Computed values

compound	functional	minimum adsorbate–surface C–Rh distance [Å]	longest C-C bond length in the adsorbate [Å]
cyclo[C(CHCH)CHCHCHCH] surface species on rhodium (211)	rev-vdW-DF2	2.07	1.49